Computed values

compound	symmetry	system	theory	result	measured
SrMnO2(SO4)	P-1	-	r2SCAN+U	theoretical band-gap energy 0.89 eV	-
CuVF3	R-3c	-	r2SCAN+U	theoretical Eg (direct) 0.87 eV	-
rhombohedral ReMgF6	R-3	-	r2SCAN	theoretical band-gap energy 2.64 eV	-
trigonal Mn3P2S7	P3m1	-	HSE06	theoretical band-gap energy 1.61 eV	-
Ge2S3F2	C2221	-	r2SCAN+rVV10	cell volume per atom 19.1 Å³/atom	-
cubic In4C	Pm-3m	-	r2SCAN	calculated density 7.07 g/cm3; formation energy with respect to competing phases 729 meV atom⁻¹; E_coh 2.71 eV atom⁻¹; DOS at EF 0.47 per eV per atom	-
rhombohedral PuCmFe4	R-3m	-	r2SCAN	shear modulus μ 22 GPa; modulus of elasticity 63 GPa	-
rhombohedral lithium hexafluoroantimonate	R-3	-	r2SCAN+rVV10	calculated density 4.19 g/cm3; formation energy with respect to competing phases -149 meV atom⁻¹; E_coh 4.00 eV atom⁻¹	-
monoclinic NaC4O3N2H4Br	C2/c	-	r2SCAN	calculated density 2.18 g/cm3; formation energy with respect to competing phases 85 meV atom⁻¹; E_coh 4.76 eV atom⁻¹	-
orthorhombic Cr2InBS6	Pna21	-	r2SCAN+rVV10	cell volume per atom 17.7 Å³/atom	-
hexagonal Mn3CrTiZr(11-20) surface	P63mc	-	r2SCAN	electron work function 4.02 eV	-
rhombohedral Fe2Ni3GeO8	R-3m	start: HSE06	spin-polarised G₀W₀@HSE06 (with r2SCAN+U's spin-orbit coupling added)	HSE06+G0W0 band gap with spin-orbit coupling 3.72 eV; exchange splitting of the conduction band minimum from G0W0 on top of HSE06 including spin-orbit coupling 0.49 eV	-
hexagonal MnVSi	P-62m	-	r2SCAN	cell volume per atom 12.8 Å³/atom	-
hexagonal strontium zirconate	P63/mmc	-	r2SCAN	shear modulus μ 29 GPa; modulus of elasticity 81 GPa	SrZrO3 (perovskite, Pnma): Young's modulus 170 GPa
rhombohedral PdNi3Sb3	R-3m	-	r2SCAN+rVV10	formation energy with respect to competing phases 25 meV atom⁻¹	-
orthorhombic CuPtTa(100) surface	Pnma	-	r2SCAN	electron work function 4.92 eV	-
orthorhombic TiZr3N5	Cmcm	-	r2SCAN	calculated density 6.23 g/cm3; E_coh 6.89 eV atom⁻¹; DOS at EF 0.168 per eV per atom	-
orthorhombic NiW3	Ibam	-	r2SCAN	net magnetic moment μ 0.00 Bohr magnetons per atom	-
Mn3AlAs3	Cm	-	r2SCAN	theoretical Eg (direct) 0.99 eV	-
monoclinic Re2BrCl7	P21/c	-	r2SCAN+rVV10	bulk modulus K 15 GPa	-
triclinic Mo11MnBa6Cs12O48	P1	-	r2SCAN+U	cell volume per atom 19.7 Å³/atom	-
cubic technetium mononitride	Pm-3m	-	r2SCAN, harmonic	r2SCAN wavenumber of the lowest Γ-point optical phonon (negative when imaginary) -32 cm⁻¹; maximum Γ-point phonon frequency ω_max (r²SCAN, no non-analytic term correction) 524 cm⁻¹; lowest cell-doubling phonon frequency (r2SCAN, negative if imaginary) -93 cm⁻¹; r2SCAN most negative phonon frequency (0 if no imaginary modes) -93 cm⁻¹; highest lattice vibrational frequency from the r2SCAN meta-GGA 776 cm⁻¹	-
triclinic Tc4MoLa5LiKO18	P1	transition: Curie	HSE06 fit to orders, Monte Carlo	Curie temperature from HSE06 energy mapping 548 K	-
orthorhombic TiPdO4	Pmn21	-	r2SCANh	E_f -1.86 eV atom⁻¹	-
orthorhombic Ag3Hf2B3	Cmcm	-	r2SCAN	calculated density 11.06 g/cm3; formation energy with respect to competing phases 52 meV atom⁻¹; E_coh 5.55 eV atom⁻¹; DOS at EF 0.25 per eV per atom	-
hexagonal WSiC2	P63/mmc	-	r2SCAN	bulk modulus K 338 GPa	-
tetragonal V2LaLi2O6(100) surface	P4/mmm	-	r2SCAN	γ_surf 1.01 J/m2	-
Rh(NO3)3	R-3c	-	GW (G₀W₀@r2SCAN)	theoretical band-gap energy 3.95 eV	-
monoclinic Mo10Nb6Ba13O48	C2	-	PBEsol	E_f -2.66 eV atom⁻¹	-
Fe2OsAl	Imma	-	r2SCAN	max. atomic moment 2.99 Bohr magnetons; magnetic polarization J 1.32 T; absolute DOS spin polarization at EF 22 %; energy by which FM order is favored over the best competing order 34 meV per magnetic atom	-
Ag4PtSe3	P63/mmc	-	r2SCAN+rVV10	E_f -0.04 eV atom⁻¹	-
Nb4BeSi	P4/mcc	(332) surface	r2SCAN	γ_surf 2.73 J/m2	-